First-principles data

## 2H-WSe2 [P63/mmc], Cl on Se's site next to O on Se's site, 2H polytype, at the measured lattice, charge 0, Cs symmetry
HSE06 results
mean bond length d_O–W from the defect O to its 3 nearest W atoms (72-atom host supercell, 1×1×1 k-mesh): 2.046 Å
mean bond length d_Cl–W from the defect Cl to its 2 nearest W atoms (72-atom host supercell, 1×1×1 k-mesh): 2.481 Å

## first transition state of HF-induced aqueous scission of the Si-Si bond in Si(SiH3)(OH)2-SiH3, a silicon cluster model, 1 further explicit water, etchant at 1 mol/L, associative path; at this point: Si-F forms and 2 H transfers
B3LYP-D4/C-PCM results
Si(central)–Si(leaving) bond length: 2.345 Å
abs(ν_imag): 209 cm⁻¹
length of the partially formed Si-F bond: 1.967 Å
forming bond–leaving group bond angle: 82 deg

## HBr-mediated Ga–Sb bond scission in the GaSb model cluster Ga(OH)2(H2O)-SbH2 in water, 3 extra explicit H2O, [preassociated etchant] = 1 M, via initial coordination of the entering group to the metal
r2SCAN-D4/SMD//B3LYP-D4 results
remark: this method missed its lab check; the metal has fewer neighbors than in many solids, so may react far more easily than its film; the metal may hold too few waters; ωB97M-V's barriers on metals are below measured ones
Gibbs free energy barrier at 25 °C (largest rise from the reactants or any preceding minimum): 96.5 kJ mol⁻¹
log10(k_Eyring/s⁻¹) per bond at 25 °C with 1 mol/L pre-associated etchant: -4.1

## corundum-type Ga2O3, Si interstitial, q = +4, defect density 1×10²⁰ cm⁻³, RTA at 300 K, without phonon-carrier scattering
r2SCAN + T-matrix and Boltzmann transport results
remark: this method missed its lab check on dopants that give free carriers; the defect's scattering is probably a little low
phonon frequency at 50% cumulative lattice thermal conductivity: 2.2 THz
mean free path below which phonons carry 50% of the heat: 67 nm